First-principles data

## InGa4P2As3 (R3m, No. 160)
r²SCAN+rVV10+SOC results
V/N: 23 A^3/atom